Computed values

## (CH3)3CNH2* → CH3C(CH2)(CH3)NH2* + H* on acac-precovered Ir(111) (3.1 acac/nm²), 1.61 nm² cell, acac: acetylacetonate
RPBE//rev-vdW-DF2 results
remark: the layer rearranges into a higher form than its reference, and a lower one may exist; the layer has a lower arrangement that the search missed; the search may have missed a lower arrangement of the layer; the reactant is unbound in this method, so this means little
activation barrier from the adsorbed reactant: 0.76 eV

## reaction Ru(tmm)(CO)3* → Ru(tmm)(CO)2* + CO* on Ru(10-15) precovered with 11.8 H per nm², 1.69 nm² cell, tmm: trimethylenemethane
optB88-vdW//rev-vdW-DF2 results
remark: the same calculation in rev-vdW-DF2 missed its lab check on clean surfaces' barriers; a ligand is bound by another atom than usual; the top lies below the separated reactants or products
activation barrier from the adsorbed reactant: -0.01 eV

## the reaction CH3OH* → CH2OH* + H* on Al-terminated Ni2Al3(10-11)
rev-vdW-DF2 results
remark: this method missed its lab check
activation barrier from the adsorbed reactant: 1.37 eV
energy of the transition state relative to the gas-phase reactant: 0.44 eV

## SiH3Cl* dissociation to SiH3* + Cl* over Si-precovered, Si-terminated Mo3Si(110) (8.9 adatoms/nm²), slab cell with a surface area of 1.35 nm²
rev-vdW-DF2 results
remark: this method missed its lab check on clean surfaces' barriers
activation barrier from the adsorbed reactant: 0.48 eV
reverse activation barrier from the separately adsorbed products: 1.31 eV
energy of the transition state relative to the gas-phase reactant: 0.08 eV

## the reaction Ru(EtCp)2* → Ru(EtCp)* + (EtCp)* on Al-terminated RuAl(100) precovered with 13.6 H per nm², 1.61 nm² cell
RPBE//rev-vdW-DF2 results
remark: DFT didn't follow the whole path
activation barrier from the adsorbed reactant: 1.56 eV

## reaction cyclo[CH(SiH3)CHCHCHCH]* → cyclo[CH(SiH2)CHCHCHCH]* + H* on Si-terminated HfSi(210) (axes b < c < a)
r2SCAN+rVV10//rev-vdW-DF2 results
remark: the same calculation in rev-vdW-DF2 missed its lab check; the saddle has no imaginary mode on a rigid slab
activation barrier from the adsorbed reactant: 0.27 eV
energy of the transition state relative to the gas-phase reactant: -1.81 eV

## reaction HCN* → CN* + H* on Al-terminated D023-ZrAl3(110)
rev-vdW-DF2 results
remark: this method missed its lab check
activation barrier from the adsorbed reactant: 1.09 eV
energy of the transition state relative to the gas-phase reactant: -0.78 eV

## surface reaction CHC(CF3)O_ads → CC(CF3)O_ads + H_ads on single-crystal Rh(100)
RPBE//rev-vdW-DF2 results
activation barrier from the adsorbed reactant: 0.81 eV

## the reaction CH3CH(CH3)OH* → CH3CH(CH2)OH* + H* on Pt(111)
optB88-vdW//rev-vdW-DF2 results
remark: the same calculation in rev-vdW-DF2 missed its lab check
activation barrier from the adsorbed reactant: 0.92 eV
energy of the transition state relative to the gas-phase reactant: 0.11 eV

## Si2H6(ads) → SiH3SiH2(ads) + H(ads) over EtCp-precovered (1.9 per nm²) Co/Si-terminated CoSi(100), slab cell with a surface area of 1.56 nm²
RPBE//rev-vdW-DF2 results
remark: it may split as it lands
activation barrier from the adsorbed reactant: 0.39 eV

## reaction Si2H6* → 2 SiH3* on Ru/Si-terminated CsCl-type RuSi(110) precovered with 2.1 tmm per nm², 0.97 nm² cell, tmm: trimethylenemethane
RPBE//rev-vdW-DF2 results
remark: an adsorbate has partly split; it may split as it lands
activation barrier from the adsorbed reactant: 0.87 eV

## AlH(CH3)* → Al(CH3)* + H*, Al/Cu-terminated η2-CuAl(001), axes b < c < a
rev-vdW-DF2 results
remark: this method missed its lab check
activation barrier from the adsorbed reactant: 0.82 eV

## decomposition of Si3H8* to SiH3SiH2SiH2* + H* over Ni/Si-terminated NiSi(111) in the presence of coadsorbed PF3 (2.6 nm⁻²), slab cell with a surface area of 1.16 nm²
rev-vdW-DF2 results
remark: this method missed its lab check on clean surfaces' barriers; an adsorbed state may be short-lived
activation barrier from the adsorbed reactant: 0.24 eV

## reaction H2* → 2 H* on Al-terminated Al3Ti(110) precovered with 3.6 N(CH3)2 per nm², slab cell with a surface area of 1.4 nm²
r2SCAN+rVV10//rev-vdW-DF2 results
remark: the same calculation in rev-vdW-DF2 missed its lab check on clean surfaces' barriers; DFT didn't follow the whole path
activation barrier from the adsorbed reactant: 0.51 eV
reverse activation barrier from the separately adsorbed products: 1.24 eV
energy of the transition state relative to the gas-phase reactant: 0.44 eV

## reaction Hf(NH2)CpCl* → Hf(HCl)Cp(NH)* on Hf/N-terminated HfN(100)
optB88-vdW//rev-vdW-DF2 results
remark: the same calculation in rev-vdW-DF2 missed its lab check; the path's real top is probably higher; probably too high; only an estimate, as no saddle converged; the top lies below the separated reactants or products
activation barrier from the adsorbed reactant: 2.89 eV

## reaction ZrBr2* → ZrBr* + Br* on Si-terminated ZrSi2(021) (axes c < a < b)
RPBE//rev-vdW-DF2 results
activation barrier from the adsorbed reactant: 0.77 eV